Crystal & Symmetry & System & Method & Remark & Result \\
\hline
FePdNi6 & P-6m2 & Mn substituting for Ni (site 1 of 2), 1 in 18 & GGA-PBEsol & - & energy of substitution 0.0 eV \\
Ca2CrNbO6(010) surface & No. 14 & 5.5-Å-thick slab & HSE & not the ground state & electron affinity χ 2.1 eV \\
HfTa4C2N2 & No. 12 & - & r²SCAN & - & volumetric mass density 14.54 g/cm^3; mean nearest-neighbour (NN) spacing 2.175 Å; unit-cell parameter a 9.863 Å; b 4.446 Å; lattice constant c 6.976 Å; β angle of the conventional unit cell 134.6 ° \\
ordered RuCl2.5I0.5 & No. 38 & tin incorporated on the ruthenium sublattice, substitution level 1/8 & GGA-PBEsol & doubtful: it includes the strain energy of another functional's geometry & energy of substitution -0.3 eV \\
Sr3Au2Ga4(010) surface & No. 12 & 9.0-Å-thick slab & HSE & - & near-Fermi-level density of states (DOS, window half-width ≈ 0.2 eV) 0.517 states/eV per atom \\
Ni3Cu2Ga & P-3m1 & (11-20) surface, 7.9 Å film & v2-sregTM & - & near-Fermi-level density of states (DOS, window half-width ≈ 0.2 eV) 0.509 states/eV per atom \\
Nb6FeAs2(10-10) surface & No. 189 & 18.3-Å-thick slab & r2SCAN+rVV10 & - & near-Fermi-level density of states (DOS, window half-width ≈ 0.2 eV) 0.703 states/eV per atom \\
Cr3C2(0001) surface & No. 167 & 9.1-Å-thick slab & MACE-MPA-0 (machine-learned potential) & - & surface formation energy 3.0 J/m2 \\
Sr5Al6 & No. 187 & neutral strontium monovacancy (5-fold site), 33-atom cell, Al-rich growth conditions & r2SCAN-L & doubtful: it includes the strain energy of another functional's geometry & defect formation energy 1.6 eV \\
Y2Ge & No. 157 & arsenic incorporated on the germanium sublattice (site 2 of 2), substitution level 1/9 & r²SCAN & - & unit-cell parameter a 7.912 Å; lattice constant c 4.266 Å; average bond length at the dopant site (9 nearest neighbors) 3.136 Å; change in cell volume per atom -0.230 % \\
Pd2CoCuO4 & No. 10 & - & r²SCAN & - & calculated bandgap energy 0.0 eV \\
Na3POS3 & No. 36 & neutral oxygen interstitial, supercell of 32 atoms & HSE & - & maximum atomic displacement in the host lattice 0.773 Å \\
Sc2Te & - & (100)-oriented film, roughly 8 Å in thickness, outermost Sc sites occupied by In & HSE & - & calculated bandgap energy 0.0 eV \\
KFeAgF6 & No. 5 & - & r²SCAN & - & calculated electronic gap between occupied and empty levels 1.040 eV \\
SrAgGe3 & I4mm & neutral Ag vacancy, 25-atom cell, from the pure elements & optPBE-vdW & doubtful: it includes the strain energy of another functional's geometry & defect formation energy 0.1 eV \\
V2Ru2Ga(010) surface & No. 63 & 10.6-Å-thick slab & HSE & - & near-Fermi-level density of states (DOS, window half-width ≈ 0.2 eV) 0.595 states/eV per atom \\
Ba3TaSn2O9 & No. 123 & neutral tantalum interstitial, supercell of 30 atoms & GGA-PBEsol & - & near-Fermi-level density of states (DOS, window half-width ≈ 0.4 eV) 0.087 states/eV per atom \\
Ba5Sr4Mg & No. 123 & - & GGA-PBEsol & - & near-Fermi-level density of states (DOS, window half-width ≈ 0.2 eV) 1.458 states/eV per atom; Voigt–Reuss–Hill shear modulus 5.68 GPa; E_VRH 14.57 GPa; elastic stiffness coefficient c11 21.41 GPa; elastic stiffness coefficient c12 2.91 GPa; elastic stiffness coefficient c13 10.33 GPa \\
Ta2RuPt & I4/mmm & neutral Pt-on-Ta antisite, 32-atom cell & r²SCAN & - & average nearest-neighbor outward relaxation at the defect site -0.049 Å; maximum atomic displacement in the host lattice 0.148 Å \\
FePt2Ni8 & C2/m & (100) surface, 6.2 Å film & GGA-PBEsol & - & surface formation energy 2.6 J/m2 \\
Sc2CoSi2(100) surface & No. 127 & 15.2-Å-thick slab & GGA-PBEsol & - & surface formation energy 1.9 J/m2 \\
ordered Hf0.4Zr0.6N & No. 139 & - & SG4 & - & near-Fermi-level density of states (DOS, window half-width ≈ 0.4 eV) 0.318 states/eV per atom \\
Ca2PdAu & - & (110)-oriented film, roughly 10 Å in thickness, outermost Ca sites occupied by Ba & HSE & - & near-Fermi-level density of states (DOS, window half-width ≈ 0.2 eV) 0.475 states/eV per atom \\
ScHfZr2N & No. 10 & - & r²SCAN & - & unit-cell parameter a 4.422 Å; b 4.614 Å; lattice constant c 4.615 Å \\
V6MoMn & No. 65 & - & SevenNet-0 (machine-learned potential) & - & mean atomic volume 13 Å³/atom \\
YScPt2 & No. 225 & manganese incorporated on the scandium sublattice, substitution level 1/8 & GGA-PBEsol & - & energy of substitution 2.0 eV \\
Ca3Sc2HfAs6 & C2/m & (010) surface, 11.8 Å film & GGA-PBEsol & - & surface formation energy 0.9 J/m2 \\
KLiMnCl6 & No. 149 & - & PET-OMat-S (machine-learned potential) & - & elastic stiffness coefficient c44 6.55 GPa; polycrystalline Poisson's ratio ν (Hill average) 0.297; speed of sound (longitudinal, polycrystalline) 3.248 km/s; speed of sound (shear waves, polycrystal) 1.747 km/s; Debye temperature from elastic constants 193.0 K \\
Fe3Co7Pd2 & No. 47 & neutral palladium on the iron site (next to 8 Co and 4 Fe), supercell of 36 atoms & r²SCAN & - & near-Fermi-level density of states (DOS, window half-width ≈ 0.4 eV) 0.725 states/eV per atom; degree of spin polarisation around E_F -64.37 %; net spin magnetization integrated over the cell 64.2 μB; largest single-site spin moment (m_max) 3.142 μB \\
ordered Ta0.5Nb0.5N & No. 156 & titanium incorporated on the niobium sublattice (site 4 of 4), 25% Ti doping & r²SCAN & - & near-Fermi-level density of states (DOS, window half-width ≈ 0.4 eV) 0.238 states/eV per atom \\
Zr2Ni2Sn(100) surface & No. 136 & 14.0-Å-thick slab & HSE & - & work function Φ 3.6 eV \\
BaPd2InAl(100) surface & No. 129 & 4.6-Å-thick slab & mBEEF & doubtful & near-Fermi-level density of states (DOS, window half-width ≈ 0.2 eV) 0.509 states/eV per atom \\